Calculated properties

Crystal & System & Functional & Remark & ΔE$_{B}$(Hf 4f7/2) relative to the substrate line [eV] & Initial-state Hf 4f7/2 chemical shift referenced to the substrate signal [eV] & Final-state contribution to the Hf 4f7/2 core-level shift relative to the substrate peak [eV] \\
\hline
hydroxylated ($\bar{1}$11) face of monoclinic-phase HfO$_{2}$ bearing 2.3 terminal and 2.3 bridging OH groups per square nanometer & Hf atom (in C9H23HfN3; bonded to 3 N, and to 2 O of the surface) of the adsorbed product of the step O-Hf(NEtMe)3* + O → O-Hf(NEtMe)2(NMeCHMe)* + OH (earlier: Hf(NEtMe)4 binds at O-H and loses NEtMe as HNEtMe), adsorbate coverage of 0.76 per nm² & r²SCAN ΔSCF on r²SCAN+rVV10 geometries & its lab check passed, but had no case like this; the product may have lower forms; less sure for a transition metal in a compound & -1.04 & -0.71 & -0.33 \\